DFT results

With EAM (force field), we obtain for TaW2Mo (Cmm2) a minimum optical phonon frequency ω$_{min}$ at the Γ point (imaginary modes negative) of 77.77 1/cm. Calculations on Li$_2$TaNbO$_6$ (Amm2, orthorhombic) with PBE yield a minimum optical phonon frequency ω$_{min}$ at the Γ point (imaginary modes negative) of 72.91 1/cm, a ⟨ε$_∞$⟩ of 3.301 and an orientationally averaged refractive index in the long-wavelength limit of 1.817. Calculations on WMoSi$_4$ (Cmme, orthorhombic) with PET-MAD-S 1.6 (machine-learned potential) yield a minimum optical phonon frequency ω$_{min}$ at the Γ point (imaginary modes negative) of 132.7 1/cm. Calculations on Ga$_5$P$_4$As (Imm2, orthorhombic) with MACE-MPA-0 (machine-learned potential) yield a minimum optical phonon frequency ω$_{min}$ at the Γ point (imaginary modes negative) of 74.38 1/cm. With EAM (force field), we obtain for Fe$_2$Co$_2$PtNi (P4/mmm, tetragonal) a minimum optical phonon frequency ω$_{min}$ at the Γ point (imaginary modes negative) of 109.2 1/cm. Calculations on CrMo$_3$C$_2$N$_2$ (P$\bar{3}$m1, trigonal) with PBEsol (remark: doubtful) yield a minimum optical phonon frequency ω$_{min}$ at the Γ point (imaginary modes negative) of 154.2 1/cm. Calculations on YSc4N5 (C2/m) with PBEsol yield a minimum optical phonon frequency ω$_{min}$ at the Γ point (imaginary modes negative) of 182.4 1/cm. Calculations on In$_3$Al$_2$As$_2$Sb$_3$ (Imm2, orthorhombic) with PBE yield a minimum optical phonon frequency ω$_{min}$ at the Γ point (imaginary modes negative) of 38.34 1/cm. With rev-vdW-DF2, we obtain for PbSnNF (Pmm2) a minimum optical phonon frequency ω$_{min}$ at the Γ point (imaginary modes negative) of 52.48 1/cm. With MACE-MPA-0+D3(BJ) (machine-learned potential), we obtain for ScGaO$_3$ (C2/m, monoclinic) a minimum optical phonon frequency ω$_{min}$ at the Γ point (imaginary modes negative) of 94.19 1/cm. With PET-OMat-S+D3(BJ) (machine-learned potential), we obtain for BiSbSeTe$_2$ (C2/m, monoclinic) a minimum optical phonon frequency ω$_{min}$ at the Γ point (imaginary modes negative) of 42.53 1/cm. With SevenNet-l3i5 (machine-learned potential), we obtain for SnSi$_2$Ge$_3$ (P3m1, trigonal) a minimum optical phonon frequency ω$_{min}$ at the Γ point (imaginary modes negative) of 53.31 1/cm.